Computed values

formula & case & functional & remark & result \\
\hline
lone rhodium (Rh) atom on free-standing pristine monolayer h-BN, lattice stretched 6% in both in-plane directions & at the transition state for crossing the sheet & r2SCAN+rVV10 & - & out-of-plane distance from the center plane of the sheet 0.21 Å; electrons lost by Rh according to Bader charge analysis 0.03 e; Hirshfeld spin moment of Rh 0.71 μ_B; total magnetisation 1 μ_B; shortest Rh-B distance 1.87 Å; shortest Rh-N distance 1.94 Å \\
single Ca atom on free-standing ML 1H-WSe2 with one empty Se column & at its landing site & r2SCAN+rVV10 & this method missed its lab check & out-of-plane distance from the center plane of the sheet 2.61 Å \\
single Cr atom on freestanding pristine monolayer 1T-TiS2 & at the transition state for crossing the sheet & r2SCAN+rVV10 & - & out-of-plane distance from the center plane of the sheet 0.41 Å; electrons lost by Cr according to Bader charge analysis 1.01 e; Hirshfeld spin moment of Cr 2.68 μ_B; total magnetisation 2 μ_B; shortest Cr-S distance 2.28 Å; shortest Cr-Ti distance 2.51 Å \\
one Al atom on free-standing graphene with a single C vacancy under 2% biaxial tensile strain & at its landing site & r2SCAN+rVV10 & this method missed its lab check & out-of-plane distance from the center plane of the sheet 0.87 Å \\